Sc3IrO (Cmcm, no. 63) was studied in DFT (r2SCAN), where its shear modulus equals 55.2 GPa and its Young's modulus equals 145 GPa.
The (0 1 3) surface of CaSc4O6 (Cmcm, no. 63) was studied in DFT (r2SCAN), where its work function equals 3.4 eV.
The (103) surface of Cr6O11 (P-1) was studied in DFT (r2SCAN), where its work function equals 5.7 eV.
Within DFT (r2SCAN), the (3 3 -1) surface of ZnBe2Te3 (Cc, no. 9) is found to have a surface energy of 0.4 J/m².